Calculated properties

r²SCAN gives an H atom (of a hydroxyl; nearest O at 0.979 and 1.76 Å; its O has Zn at 1.98 Å (which has 4 O), Zn at 2.15 Å (4 O), In at 2.16 Å (5 O)) at interstitial H (charge -1; as a hydroxyl; nearest metals Zn at 2.3 Å, Zn at 2.4 Å, Zn at 2.5 Å, In at 2.9 Å and Zn at 2.9 Å) in amorphous In-Ga-Zn-O (In:Ga:Zn = 5:1:6) (remark: such values missed their lab check, which had only other elements; a learned potential made the glass; it may ionize in a larger cell; metals trap two of the electrons, and in HSE06 such forms are almost never as stable as charge +1; includes a lasting rearrangement of the glass) a ²H QCC (C_Q) of 0.251 MHz and an asymmetry ηQ of the quadrupole coupling tensor of 0.03.
HSE06 gives the S_Si defect in zincblende SiGe (an ordered alloy, charge +1, spin 1/2, about Td symmetry, nucleus: Si with 4 Ge at 2.39 to 2.41 Å, 2.39 Å from the atom with the most spin, mean of 12 alike) a local spin population from Voronoi analysis of 0.010 electrons, a Np↑ − Np↓ in the atom's PAW sphere of -0.001 electrons and a d contribution to the site's PAW-sphere spin magnetisation of 0.002 electrons.
PBEsol ΔSCF on r2SCAN+rVV10 geometries predicts that an O atom (bonded to 2 O) of intact adsorbed O3 on fluorinated monoclinic HfO2(-111), with 18.3 F per nm² (coverage 0.76 per nm²) (remark: its lab check passed, but had no case like this; the surface is metastable, as it has a lower form; less sure, as electrons probably drifted into a level that the hole pulls down; functionals disagree widely) has an O 1s core ionization energy (relative to the vacuum level of the surface with no adsorbate, calibrated using one experimental peak) of 544.98 eV and a ΔBE(O 1s) vs. the substrate peak of 7.15 eV.
r2SCAN on HSE06 geometries gives La on Zr's site next to La on Zr's site in monoclinic ZrO2 (P21/c) (charge -1, spin 1/2, about C1 symmetry, nucleus: Zr with 7 O at 2.05 to 2.27 Å, 2.18 Å from the atom with the most spin) (remark: this charge is never the stable one; the isotropic part is numerically unsure by about 3 MHz; the isotropic part lacks core polarization; in a test radical the isotropic part was over 25% off the all-electron value) an isotropic ⁹¹Zr HFCC of 9.96 MHz.
r2SCAN+rVV10//rev-vdW-DF2 predicts that the reaction Hf(cyclo[CCHCHCHCH])(N(CH3)2)3* → Hf(N(CH3)2)3* + cyclo[CCHCHCHCH]* on Hf/N-terminated HfN(100) (remark: the same calculation in rev-vdW-DF2 missed its lab check; an adsorbate's ring lies on the surface, and has nearly left its metal; no saddle was found on the path) has an E_max(proposed path) − E(adsorbed reactant) of 0.53 eV.
r2SCAN+rVV10 predicts that rearranged clean β-Si3N4(0001) + 4.7 adsorbed HF per nm² (cell area 1.50 nm²) (remark: a rebuilt layer, which a real surface needn't reach; from a provisional projection) has a mean H-N ICOHP for added H bonded to 1 N of -8.68 eV and a mean ICOBI per H–N bond, added H with 1 N neighbors of 0.84.
LAK on r2SCAN geometries predicts that an O atom (of a hydroxyl; neighbours Zn at 2.01 Å (which has 4 O), Zn at 2.04 Å (4 O), Zn at 2.05 Å (4 O); H at 0.969 Å; 0.97 Å from the defect) at interstitial H (charge +1; as a hydroxyl; nearest metals Zn at 2.4 Å, Zn at 2.5 Å, Zn at 2.6 Å, Zn at 3.2 Å and Zn at 3.2 Å) in non-crystalline Ga-Zn oxide of metal composition Ga:Zn = 1:2 (remark: such values missed their lab check; a learned potential made the glass) has an electric quadrupole coupling constant C_Q of the O-17 nucleus of -6.58 MHz and an asymmetry ηQ of the quadrupole coupling tensor of 0.45.
transition-state theory on HSE06-D3(BJ)//r2SCAN+rVV10 predicts that the reaction O-SiH(NMe2)(OH)* + H2O → O-SiH(OH)2* + HNMe2 (co-reactant's ligand exchange; following O-H* + SiH(NMe2)3 → O-SiH(NMe2)2* + HNMe2 and then O-SiH(NMe2)2* + H2O → O-SiH(NMe2)(OH)* + HNMe2; the grafted Si is bonded to one O of the surface) on α-cristobalite SiO2(101) with 4.9 single silanols per nm² (1.63 nm² cell) (remark: r2SCAN+rVV10 missed its lab check on barriers; a higher saddle may lie on the way; the products lie above the transition state) has a lg(k/s⁻¹) for passage over the barrier from the adsorbed state at 300 °C of 4.0 and a lg(k/s⁻¹) for passage over the barrier from the adsorbed state at 400 °C of 5.2.
RPBE-D3//r2SCAN+rVV10 gives SiMe3(NMe2) adsorbed on fluorinated α-Al2O3(0001), with 5.1 terminal F and 5.1 bridging F per nm² (undissociated, 0.73 molecules/nm²) (remark: not checked against measurements; a bond of the surface opens) a binding energy to the surface (negative if bound) of -1.30 eV.
r2SCAN+rVV10 predicts that the etch step (*N)(*O)2Si(OH) + H2O(g) → (*O)2Si(OH)2 + *NH (H2O breaking the Si-N back bond) on amorphous Si2N2O surface bearing 1.7 NH2 groups, 3.4 OH groups and 3.4 NH groups per square nanometer (Si center with bond distances of 1.62, 1.63 and 1.63 Å to O and 1.71 Å to N before reaction, 1.71 Å bond cleaved, 1.18 nm² simulation cell) (remark: one patch of a glass that a learned potential made; one site of one small amorphous model; the surface is metastable, as it has a lower form) has a ZPE correction to the activation energy from the adsorbed state of -0.13 eV, a ZPE(TS) − ZPE(separated reactants) of 0.01 eV and a ΔZPE for reactant adsorption of 0.14 eV.
r²SCAN gives Pt migration by the vacancy mechanism in V2N (P-31m) (on V's site, paired with a vacancy of V) (remark: this method missed its lab check) an extrinsic diffusion activation energy (fixed vacancy concentration) of 2.05 eV.
rev-vdW-DF2 on r2SCAN+rVV10 geometries predicts that Pd single atom + V_S(top) in free-standing GaS monolayer (remark: not checked against measurements) has an Eb for penetration through the sheet, from the most stable site of 2.91 eV.